Simulation summary

Q: What does PBEsol on r2SCAN geometries give for the point defect Fe(Ir) in iridium(IV) oxide in P4_2/mnm, no. 136?
A: The magnetic moment on the Fe atom is 1.05 Bohr magnetons.